## TaWS2Se2 (P-6m2), Sc substituting for Ta, 1 in 4
PET-OMAD-S (machine-learned potential) results
remark: doubtful: it includes the strain energy of another functional's geometry
substitution energy E_sub: -0.37 eV